First-principles data

| compound | system | functional | result |
|---|---|---|---|
| gaseous AsH2(NEt2) | name: (diethylamino)arsine | ωB97M-V without VV10//ωB97X-D3(BJ) | dipole moment 0.89 D |
| single gas-phase pair of neutral Ar and Re atoms | lowest state identified, negative values mean the rhenium end is negative | scalar-relativistic r2SCAN | dipole moment (3.5 Å apart) -0.55 D |
| single gas-phase pair of neutral Ge and Sr atoms | lowest state identified, negative values mean the strontium end is negative | scalar-relativistic r2SCAN | dipole moment (0.3 Å apart) 2.50 D; dipole moment (0.35 Å apart) 2.03 D; dipole moment (0.4 Å apart) -1.69 D; dipole moment (0.45 Å apart) 2.61 D; dipole moment (0.5 Å apart) 2.20 D; dipole moment (0.6 Å apart) 3.26 D |
| gaseous GeH | - | PBE0-D3(BJ) | dipole moment 0.19 D; HOMO energy -5.31 eV; computed HOMO-LUMO gap 2.12 eV; zero-point energy 11.3 kJ/mol; standard entropy at 298 K 206 J/(mol K); harmonic wavenumber of the strongest infrared band 1886 cm-1 |
| single gas-phase pair of neutral C and Cu atoms | lowest state identified, negative values mean the copper end is negative | scalar-relativistic r2SCAN | dipole moment (1.5 Å apart) 2.62 D |
| an isolated pair of neutral He and Re atoms | lowest electronic state found, positive if the Re end is positive | scalar-relativistic r2SCAN | dipole moment (0.8 Å apart) 1.14 D; dipole moment (0.9 Å apart) 1.00 D; dipole moment (1 Å apart) 0.72 D; dipole moment (1.1 Å apart) 0.65 D; dipole moment (1.2 Å apart) 0.14 D; dipole moment (1.3 Å apart) -0.21 D |
| gaseous SiCl2(NH2)(CH2CH2CH3) | - | ωB97X-D3(BJ) | dipole moment 2.36 D |
| single gas-phase pair of neutral S and Ti atoms | lowest state identified, negative values mean the titanium end is negative | scalar-relativistic r2SCAN | dipole moment (0.45 Å apart) 7.41 D; dipole moment (0.5 Å apart) 3.89 D; dipole moment (0.6 Å apart) 2.96 D; dipole moment (0.7 Å apart) 2.31 D; dipole moment (0.8 Å apart) 1.53 D; dipole moment (0.9 Å apart) 1.79 D |
| gaseous VF3 | - | PBE0-D3(BJ) | dipole moment 0.73 D; HOMO energy -8.04 eV; computed HOMO-LUMO gap 4.59 eV; zero-point energy 15.5 kJ/mol; standard entropy at 298 K 311 J/(mol K); harmonic wavenumber of the strongest infrared band 677 cm-1 |
| gaseous Mo(C2H4) | name: (ethylene)molybdenum | ωB97M-V without VV10//ωB97X-D3(BJ) | dipole moment 2.96 D |
| an isolated pair of neutral Be and Os atoms | lowest electronic state found, positive if the Os end is positive | scalar-relativistic r2SCAN | dipole moment (1 Å apart) -1.47 D; dipole moment (1.1 Å apart) -0.51 D; dipole moment (1.2 Å apart) 0.17 D; dipole moment (1.3 Å apart) -0.31 D; dipole moment (1.4 Å apart) 0.14 D; dipole moment (1.5 Å apart) 0.46 D |
| gaseous V(nPr)Cl3 | - | PBE0-D3(BJ) | dipole moment 3.83 D; HOMO energy -7.48 eV; computed HOMO-LUMO gap 3.77 eV; zero-point energy 254.6 kJ/mol; standard entropy at 298 K 438 J/(mol K); harmonic wavenumber of the strongest infrared band 465 cm-1 |